According to a mean-field microkinetic model on rev-vdW-DF2 (worse than guessing on published processes), TiSi growth by thermal ALD from sequential pulses of TiI₄ and SiH₄ on Si-terminated TiSi(210) (indexed with b < c < a) (doses: 10 Pa for 2 s then 100 Pa for 10 s, with 5 s purges) (remark: this model missed its lab check; some by-products' volatility is assumed; no growth of TiSi; that may be false, as this functional puts deposition too far uphill) has a net Si GPC at 400 °C of 0.00 atoms/nm² and a net Ti GPC at 400 °C of 0.00 atoms/nm².
According to a mean-field microkinetic model on r²SCAN+rVV10//rev-vdW-DF2 (worse than guessing on published processes), thermal atomic layer deposition of WSi₂ from WBr₅ followed by Si₃H₈ on the Si-terminated (112) surface of tetragonal WSi₂ (doses: 10 Pa for 2 s then 100 Pa for 10 s, with 5 s purges) (remark: this model missed its lab check; growth from the precursor alone may be false; some by-products' volatility is assumed; saturation is unsure, as dense layers rebuild the surface; self-limited growth; the amount may depend on the film's assumed reach) has a net Si GPC at 400 °C of 5.0 atoms/nm² and a net W GPC at 400 °C of 2.5 atoms/nm².
According to a mean-field microkinetic model on r²SCAN+rVV10//rev-vdW-DF2 (worse than guessing on published processes), thermal ALD of TiSi2 on Si-terminated C49-TiSi2(021) (axes a < c < b) from TiCl4, then SiCl4, then H2 (doses: 10 Pa for 2 s then 100 Pa for 10 s then 100 Pa for 10 s, with 5 s purges) (remark: this model missed its lab check; no growth of TiSi2; that may be false, as this functional puts deposition too far uphill) has a net Si GPC at 100 °C of 0.00 atoms/nm², a net Ti GPC at 100 °C of 0.00 atoms/nm², a net Si GPC at 200 °C of 0.00 atoms/nm² and a net Ti GPC at 200 °C of 0.00 atoms/nm².
According to a mean-field microkinetic model on r²SCAN+rVV10//rev-vdW-DF2 (worse than guessing on published processes), thermal ALD of TaSi2 on Si-terminated TaSi2(10-12) from TaCl5, then SiH4 (doses: 10 Pa for 2 s then 100 Pa for 10 s, with 5 s purges) (remark: this model missed its lab check; some by-products' volatility is assumed; saturation is unsure, as dense layers rebuild the surface; no growth of TaSi2; that may be false, as this functional puts deposition too far uphill; not yet steady) has a net Si GPC at 100 °C of 0.00 atoms/nm² and a net Ta GPC at 100 °C of 0.00 atoms/nm².